First-principles data

According to HSE06 (partly with r2SCAN force constants) + T-matrix and Boltzmann transport, Sb substituting for Zn in IGZO [R3m, no. 160] (ordered host, 1×10²⁰ defects per cm³ in charge state +3, excluding free-carrier scattering) (remark: the same calculation in r2SCAN missed its lab check on dopants that give free carriers; the defect's scattering is probably a little low; the real, disordered material conducts heat much less well) has a ⟨τph-def⁻¹⟩ at 0.5 THz of 0.086 ns⁻¹, a ⟨τph-def⁻¹⟩ at 1 THz of 1.5 ns⁻¹, a ⟨τph-def⁻¹⟩ at 1.5 THz of 11 ns⁻¹, a ⟨τph-def⁻¹⟩ at 2 THz of 73 ns⁻¹, a ⟨τph-def⁻¹⟩ at 3 THz of 85 ns⁻¹ and a ⟨τph-def⁻¹⟩ at 4 THz of 110 ns⁻¹.